First-principles data

CaIn₆Ga₂ (No. 12) by r2SCAN meta-GGA → absorption cross section per unit volume of a small sphere in water from 400 to 700 nm 7.0 μm²/μm³, absorption cross section per unit volume of a small sphere in water from 700 to 1350 nm 1.7 μm²/μm³
Sr₂CaAu₄Sn₃ (No. 115) by r2SCAN meta-GGA → average imaginary part of the interband relative permittivity (800–2500 nm) 25
LaCuGeN (P4/nmm) by r2SCAN meta-GGA → C11 179 GPa, C12 73.7 GPa, C13 85.5 GPa, C33 250 GPa, C44 74.7 GPa, C66 53.2 GPa
Sc₂C (No. 63) by r2SCAN meta-GGA → imaginary part of the interband dielectric function at 3 eV 8.3, imaginary part of the interband dielectric function at 5 eV 7.0